DFT results

[HSE06, corrected for spin-orbit coupling] bismuth zinc oxyborate (Pba2): heat of formation = -1.74 eV atom⁻¹